Calculated properties

gaseous CH3CHFCH3, name: 2-fluoropropane; r2SCAN-D4//ωB97X-D3(BJ) (remark: this method's mean absolute error is over its lab check's limit); IP_vert 11.33 eV
an extra Ru atom in hydrogenated amorphous silicon nitride (SiN:H) with 20% H, charge 0, mean over cells' lowest sites; r2SCAN+rVV10 on r2SCAN geometries (remark: not checked against measurements; the glass is a bond-switching model; the glass settled further in some cells); solution energy with respect to elemental bulk Ru 1.98 eV; formation energy with μ_Ru set to the energy of an isolated Ru atom -4.69 eV
anatase TiO2 in I4_1/amd, Hf substitutional on Ti, with the pure elements as reservoirs; r2SCAN with HSE06 band edges (remark: not checked against measurements); defect formation enthalpy with the Fermi energy at midgap -0.98 eV; most stable charge state with the Fermi level at midgap 0.00 e
wurtzite Al0.67Sc0.33N with Mg on 8.33% of the cation sites and O on 8.33% of the anion sites, stress-free, one quasi-random Al28Sc16Mg4N44O4 cell, uniform polarization reversal through the layered hexagonal structure; DFT-LDA; spontaneous polarization P_s (half the switched charge along c) 96.5 μC/cm²
RhSi in Pnma, B interstitial defect, under 1 bar each of B2H6 and H2, if no compound forms; r2SCAN meta-GGA (remark: not checked against measurements); base-10 logarithm of the solid solubility of boron at 100 °C in atoms per matrix atom -12.9; base-10 logarithm of the solid solubility of boron at 400 °C in atoms per matrix atom -4.9
chlorine on W sites in the tetragonal WSi2(110) / N-terminated TiN(111) coincidence interface, one solute atom per 0.71 nm², matched at 4:9 surface cells, rotated by 0.2°, TiN strained by 1.2% and 0.4%; RPBE (remark: the same calculation in r2SCAN missed its lab check; an idealized interface, with no sites tried inside the TiN); Rice-Wang strengthening energy per solute atom (positive = strengthening, negative = embrittling), solute remaining on the WSi2 surface -5.98 eV
CsCl-type CaTl in Pm-3m, r2SCAN structure; HSE06 + Boltzmann transport with a constant relaxation time (remark: the same calculation in r2SCAN missed its lab check on Hall coefficients for a constant mean free path); low-field ordinary Hall constant at 295 K (positive if hole-like) 0.306 ×10⁻¹⁰ m³/C
L12 HfRh3, r2SCAN structure; DFT (PBEsol); resistivity–mean free path product, constant-λ approximation 7.18 ×10⁻¹⁶ Ω m²
AlN(0001) with 0.75 ML NH2 and 0.25 ML NH3 together capping every top Al atom, Al atom (bonded to 2 C and Cl, and to N of the surface) of intact adsorbed AlMe2Cl, coverage 1.00 per nm²; r2SCAN ΔSCF on r2SCAN+rVV10 geometries (remark: not checked against measurements; the slab has an unscreened polarization field); Al 2p3/2 binding energy shift relative to Al bonded to 2 C and Cl in gas-phase AlMe2Cl -3.37 eV; initial-state part of the Al 2p3/2 shift (relative to Al bonded to 2 C and Cl in gaseous AlMe2Cl) -2.03 eV; final-state (screening) part of the Al 2p3/2 shift (relative to Al bonded to 2 C and Cl in gaseous AlMe2Cl) -1.34 eV
gas-phase reaction SiCl3(NHEt) → SiHCl3 + HN=CHMe; ωB97M-V//PBE0-D3(BJ) (remark: not checked against measurements); ΔrH(298 K) 165.6 kJ mol⁻¹; G(products) − G(reactants) at 298 K and 1 bar 119 kJ mol⁻¹; G(products) − G(reactants) at 500 K and 1 bar 85 kJ mol⁻¹; G(products) − G(reactants) at 700 K and 1 bar 52 kJ mol⁻¹
anatase-phase TiO2 with 2 Al substituted for Ti and 2 H inserted interstitially in a cell of 8 formula units, lowest arrangement found, stress-free, space group P21, the ideal anatase cell's axes a ≤ b; DFT-LDA (remark: not checked against measurements); lattice parameter a 3.675 Å; b 3.675 Å; length of lattice vector c 9.560 Å; cell volume per formula unit 32.28 Å^3; maximum angular distortion of the unit cell from 90° 0.2 degrees
reaction TiCp(NH)* + H* → Ti(NH)* + CpH* on N/Ti-terminated TiN(100); optB88-vdW//rev-vdW-DF2 (remark: the same calculation in rev-vdW-DF2 missed its lab check; only an estimate, as no saddle converged); transition-state energy relative to the separately adsorbed reactants 2.31 eV